Simulation summary

1. freestanding (210) film of orthorhombic TiO₂ (brookite, space group Pbca) with a thickness of 4 cation layers, reference cell for hkl: 9.2 × 5.4 × 5.1 Å, adsorbate loading per face: 7 H₂O per 73 Å²: r2SCAN+rVV10 (remark: not checked against measurements) distance between cation planes 1 and 2, counting inward from the surface (average of top and bottom faces) 3.501 Å, distance between cation planes 2 and 3, counting inward from the surface (average of top and bottom faces) 3.501 Å
2. unsupported 6-cation-layer (111) slab cleaved from ferroelectric o-ZrO₂ (Pca21), polar c axis, OH⁻ groups added to the positive face and H⁺ ions to the negative face, 1 of each per 46 Å² surface cell: r2SCAN+rVV10 (remark: not checked against measurements) interplanar spacing of cation planes 1 and 2, indexed from the surface the polarization points toward 2.975 Å, interplanar spacing of cation planes 2 and 3, indexed from the surface the polarization points toward 2.958 Å, interplanar spacing of cation planes 3 and 4, indexed from the surface the polarization points toward 2.964 Å, interplanar spacing of cation planes 4 and 5, indexed from the surface the polarization points toward 2.969 Å, interplanar spacing of cation planes 5 and 6, indexed from the surface the polarization points toward 2.954 Å
3. a free-standing (111) film of 5 cation layers cut from cubic (fluorite, Fm-3m) CeO2, with 1 × (3 O replaced by 2 N) on each face per 51 Å² cell: r2SCAN+rVV10 (remark: not checked against measurements) distance between cation planes 1 and 2, counting inward from the surface (average of top and bottom faces) 3.065 Å, distance between cation planes 2 and 3, counting inward from the surface (average of top and bottom faces) 3.133 Å
4. 6-cation-layer rutile (P42/mnm) GeO₂(101) slab in vacuum, 2×1 supercell of 46 Å², on each face 1 O sites each replaced by 2 F: r2SCAN+rVV10 (remark: not checked against measurements) distance between cation planes 1 and 2, counting inward from the surface (average of top and bottom faces) 2.406 Å, distance between cation planes 2 and 3, counting inward from the surface (average of top and bottom faces) 2.411 Å, distance between cation planes 3 and 4, counting inward from the surface (average of top and bottom faces) 2.408 Å